First-principles data

Q: What does HSE06-D3(BJ)//r2SCAN+rVV10 give for the etch step Cl2(g) → Cl (held as an anion, near the surface but with no covalent bond to it) + Cl (on a further Ge and a further Si), with the surface's Ge-Si parted (the first reaction of Cl2 near the Si-Ge back bond of (*Ge)2(*GeCl)SiCl) on Si0.5Ge0.5(100)-2×1 with one Cl saturating the dangling bond of each dimer atom (near the site: one Ge that starts bonded to Si at 2.38, Ge at 2.44, Ge at 2.44 and Ge at 2.45 Å, 1.22 nm² cell) (remark: not checked against measurements; one random arrangement of the alloy)?
A: The reactant adsorption energy (negative if bound) is -0.21 eV and the reaction energy from separated reactants to product is -0.05 eV.

Q: What does RPBE//r2SCAN+rVV10 give for the etch step (*Ge)Ge(OH)3 + H2O(g) → *GeH + Ge(OH)4(g) (H2O breaking the last Ge-Ge back bond) on (111) surface of germanium with every outermost atom terminated by a single hydrogen atom (1.25 nm² cell) (remark: not checked against measurements)?
A: The reactant adsorption energy (negative if bound) is -0.20 eV, the E(separated products) − E(separated reactants) is 0.09 eV, the final-state energy relative to the separated reactants (products still adsorbed) is 0.29 eV and the desorption energy E_des of the volatile product is -0.20 eV.

Q: What does HSE06-D3(BJ)//r2SCAN+rVV10 give for the etch step (*O)3Si(SH) + H2O(g) → (*O)2Si(OH)(SH) + *OH (H2O breaking the Si-O back bond) on single-silanol-terminated (101) surface of α-cristobalite SiO2 with a hydroxyl density of 4.9 nm⁻² (1.63 nm² cell) (remark: not checked against measurements)?
A: The reactant adsorption energy (negative if bound) is -0.73 eV.

Q: What does ωB97M-V//r2SCAN+rVV10 give for the reaction O-GaCl2* + H2O → O-GaCl(OH)* + HCl (co-reactant's ligand exchange; following O-H* + GaCl3 → O-GaCl2* + HCl; the grafted Ga is bonded to one O and one OH of the surface) on hydroxylated wurtzite ZnO(0001), with 5.6 bridging OH per nm² (1.08 nm² cell) (remark: not checked against measurements; the polar slab has an unscreened field; the reference surface relaxed to a lower form)?
A: The adsorption energy before reaction (negative if bound) is -1.12 eV, the energy of reaction between isolated reactants and isolated products is 1.97 eV and the E_rxn at the most stable site found (separated products vs. separated reactants) is 0.55 eV.

Q: What does ωB97M-V//r2SCAN+rVV10 give for the reaction GaCl3(g) → GaCl2* + Cl* (dissociative adsorption; GaCl2 goes to the P atom and Cl to the In atom) at two bonded surface atoms (bare In and bare P) on bare A face of InP(111) reconstructed with 2×2 periodicity (1.80 nm² cell) (remark: not checked against measurements)?
A: The adsorption energy before reaction (negative if bound) is -2.20 eV and the energy of reaction from isolated reactants to product, at the best site identified is -0.28 eV.

Q: What does RPBE//r2SCAN+rVV10 give for the reaction O-Ti(OiPr)3* + H2O → O-Ti(OH)(OiPr)2* + iPrOH (co-reactant's ligand exchange; following O-H* + Ti(OiPr)4 → O-Ti(OiPr)3* + iPrOH; the grafted Ti is bonded to one O and two OH of the surface) on hydroxylated α-Al2O3(0001) with 15.3 bridging OH per nm² (1.37 nm² cell) (remark: not checked against measurements)?
A: The reactant adsorption energy (negative if bound) is -0.25 eV, the E(separated products) − E(separated reactants) is -0.20 eV, the ΔE from infinitely separated reactants to infinitely separated products for the best of the sites tested is -0.30 eV, the energy change on going from infinitely separated reactants to surface-bound products, before any desorb is 0.02 eV and the desorption energy of the gaseous byproduct is -0.22 eV.

Q: What does r2SCAN+rVV10 give for the reaction Si-H* + BCl3 → Si-Cl* + BHCl2 (ligand's swap with surface hydrogen) on H:Si(100)-2×1 with both atoms of every dimer singly terminated (1.18 nm² cell) (remark: not checked against measurements)?
A: The reactant adsorption energy (negative if bound) is -0.27 eV, the E(separated products) − E(separated reactants) is -0.22 eV, the energy change on going from infinitely separated reactants to surface-bound products, before any desorb is -0.31 eV and the desorption energy of the gaseous byproduct is 0.10 eV.

Task: estimate the r2SCAN+rVV10 result for the reaction SiCl4 → SiCl3* + Cl* (dissociative adsorption) on pristine W(110) surface (1.13 nm² cell) (remark: not checked against measurements).
Answer: adsorption energy before reaction (negative if bound) -0.73 eV and energy of reaction from isolated reactants to product, at the best site identified -3.55 eV

Task: estimate the ωB97M-V//r2SCAN+rVV10 result for the ligand transfer O* + PF5 → O-PF4* + F*, which hands F to a top Mo atom (originally bonded to 6 O) on clean α-MoO3(010) surface (1.29 nm² cell) (remark: not checked against measurements; the slab may be too thin).
Answer: adsorption energy before reaction (negative if bound) -0.29 eV

Q: What does HSE06-D3(BJ)//r2SCAN+rVV10 give for the etch step *NH + HI(g) → I (on 1 Ga) + *NH-H (HI splitting its H-I bond) on GaN(10-10), with one F on each top Ga and one H on each top N (0.99 nm² cell) (remark: not checked against measurements)?
A: The reactant adsorption energy (negative if bound) is -0.55 eV and the reaction energy from separated reactants to product is 0.80 eV.

Task: estimate the RPBE//r2SCAN+rVV10 result for the reaction CH4(g) → CH3* + H* (dissociative adsorption; CH3 goes to the In adatom and H to the N rest atom) at an adatom and the nearest rest atom (bare In and bare N) on clean InN(000-1) with a 2×2 In-adatom reconstruction (1.30 nm² cell) (remark: not checked against measurements).
Answer: adsorption energy before reaction (negative if bound) 0.07 eV and reaction energy relative to the separated reactants -1.85 eV

Q: What does r2SCAN+rVV10 give for the etch step (*O)2Si(OH)2 + H2O(g) → (*O)Si(OH)3 + *OH (H2O breaking the Si-O back bond; once the site has reacted with 1 H2O) on amorphous Si2N2O with 1.7 NH2, 3.4 OH and 3.4 NH per nm² (at the Si that starts bonded to O at 1.60, O at 1.63, O at 1.63 and O at 1.63 Å, whose 1.60 Å bond breaks, 1.18 nm² cell) (remark: not checked against measurements; one patch of a glass that a learned potential made; one site of one small amorphous model; the surface is metastable, as it has a lower form)?
A: The reactant adsorption energy (negative if bound) is -0.80 eV and the ΔE_r for the best of the sites examined (separated reactants to product) is -1.04 eV.

Task: estimate the RPBE//r2SCAN+rVV10 result for the reaction PH3(g) → PH2* + H* (dissociative adsorption) at two atoms of one trimer (bare As and bare As) on clean (2×2)-reconstructed InAs(111)B surface (1.92 nm² cell) (remark: not checked against measurements).
Answer: adsorption energy before reaction (negative if bound) 0.17 eV

Q: What does rev-vdW-DF2//r2SCAN+rVV10 give for the etch step CCl4(g) → CCl3 (near the surface, with no covalent bond to it) + Cl (on 1 Sn), where the CCl3 is held as a cation (CCl4 breaking its C-Cl bond) on clean rutile-type SnO2(110) (1.29 nm² cell) (remark: not checked against measurements; sensitive to the slab's thickness)?
A: The reactant adsorption energy (negative if bound) is -0.78 eV.

Q: What does HSE06-D3(BJ)//r2SCAN+rVV10 with a ωB97M-V cluster correction give for the reaction N-SiH2(NEt2)* + N2H4 → N-SiH2(NHNH2)* + HNEt2 (co-reactant's ligand exchange; following N-H* + SiH2(NEt2)2 → N-SiH2(NEt2)* + HNEt2; the grafted Si is bonded to one NH of the surface) on β-Si3N4(0001) slab with 6.0 NH2 and 6.0 NH surface sites per nm² (1.50 nm² cell) (remark: not checked against measurements)?
A: The reactant adsorption energy (negative if bound) is -0.42 eV, the E(separated products) − E(separated reactants) is 0.02 eV, the energy change on going from infinitely separated reactants to surface-bound products, before any desorb is -0.31 eV and the desorption energy of the gaseous byproduct is 0.33 eV.

Task: estimate the rev-vdW-DF2//r2SCAN+rVV10 result for the reaction SiHCl3(g) → SiCl3* + H* (dissociative adsorption) at the two atoms of one dimer (bare Si and bare Si) on otherwise H-covered 3C-SiC(001)-2×1 (1.52 nm² cell) (remark: not checked against measurements).
Answer: adsorption energy before reaction (negative if bound) -0.47 eV and reaction energy relative to the separated reactants -2.66 eV

Q: What does r2SCAN+rVV10 give for the ligand transfer F* + CH3COCl → Cl* + CH3COF, which hands Cl to a top Li atom (originally bonded to 5 F) on LiF (100) surface (1.18 nm² cell) (remark: not checked against measurements)?
A: The adsorption energy before reaction (negative if bound) is -0.42 eV, the E_rxn, isolated reactants to isolated products is 0.13 eV, the E(adsorbed products) − E(separated reactants) is -0.39 eV and the desorption energy of the product molecule is 0.52 eV.

Task: estimate the r2SCAN+rVV10 result for the ligand transfer F* + Ga(CH3)3 → CH3* + GaF(CH3)2, which hands CH3 to a top Zr atom (originally bonded to 6 F) on (100) surface of β-ZrF4 (1.54 nm² cell) (remark: not checked against measurements).
Answer: adsorption energy before reaction (negative if bound) -0.95 eV, E_rxn, isolated reactants to isolated products 1.01 eV, E(adsorbed products) − E(separated reactants) -1.01 eV and desorption energy of the product molecule 2.02 eV

Task: estimate the r2SCAN+rVV10 result for the reaction Bi(CH3)3(g) → Bi(CH3)2* + CH3* (dissociative adsorption) at the two atoms of one dimer (bare As and bare As) on clean GaAs(001)-c(4×4)β (the dimer is the middle one of its block, 1.28 nm² cell) (remark: not checked against measurements).
Answer: adsorption energy before reaction (negative if bound) -0.43 eV and reaction energy relative to the separated reactants -0.89 eV

Q: What does HSE06-D3(BJ)//r2SCAN+rVV10 give for the reaction NH3 → NH2* + H* (dissociative adsorption) on bare rutile TiO2(110) (1.15 nm² cell) (remark: not checked against measurements; sensitive to the slab's thickness)?
A: The adsorption energy before reaction (negative if bound) is -1.42 eV and the reaction energy relative to the separated reactants is -0.72 eV.

Q: What does r2SCAN+rVV10 give for the reaction AlMe3 → AlMe2* + Me* (dissociative adsorption) on bare Cu2O(111) (1.24 nm² cell) (remark: not checked against measurements; includes a rearrangement of the surface; the reference surface relaxed to a lower form)?
A: The reactant adsorption energy (negative if bound) is -2.44 eV.

Q: What does r2SCAN+rVV10 give for the reaction BH3 → BH2* + H* (dissociative adsorption) on pristine Al(111) surface (1.10 nm² cell) (remark: not checked against measurements)?
A: The adsorption energy before reaction (negative if bound) is -1.60 eV and the reaction energy relative to the separated reactants is -0.74 eV.

Q: What does HSE06-D3(BJ)//r2SCAN+rVV10 give for the reaction Zn(C2H5)2(g) → ZnC2H5* + C2H5* (dissociative adsorption; ZnC2H5 goes to the N atom and C2H5 to the Al atom) at two bonded surface atoms (bare Al and bare N) on clean AlN(11-20) (1.07 nm² cell) (remark: not checked against measurements)?
A: The reactant adsorption energy (negative if bound) is -2.47 eV.

Q: What does ωB97M-V//r2SCAN+rVV10 give for the ligand transfer F* + SnCl4 → Cl* + SnFCl3, which hands Cl to a top In atom (originally bonded to 3 O and 3 F) on fluorinated bixbyite In2O3(111), with 3.4 F per nm² (1.78 nm² cell) (remark: not checked against measurements; the reagent may bind far more strongly at the surface's O)?
A: The adsorption energy before reaction (negative if bound) is -1.96 eV.

Q: What does RPBE//r2SCAN+rVV10 give for the reaction O-Zr(NEtMe)3* + H2O → O-Zr(NEtMe)2(OH)* + HNEtMe (co-reactant's ligand exchange; following O-H* + Zr(NEtMe)4 → O-Zr(NEtMe)3* + HNEtMe; the grafted Zr is bonded to one O and one OH of the surface) on hydroxyl-covered (0001) face of hexagonal La2O3 with an areal density of 10.0 OH nm⁻² (1.20 nm² cell) (remark: not checked against measurements)?
A: The adsorption energy before reaction (negative if bound) is -0.25 eV, the energy of reaction between isolated reactants and isolated products is -0.73 eV, the reaction energy excluding product desorption (separated reactants to adsorbed products) is -0.80 eV and the desorption energy E_des (gaseous product) is 0.07 eV.

Q: What does rev-vdW-DF2//r2SCAN+rVV10 give for the etch step NF3(g) → 2 F (each on 2 Ni) + NF (on 4 Ni) (NF3 breaking its N-F bond) on bare Ni(100) (0.96 nm² cell) (remark: not checked against measurements)?
A: The adsorption energy before reaction (negative if bound) is -0.47 eV and the reaction energy from the separated reactants to the product is -6.13 eV.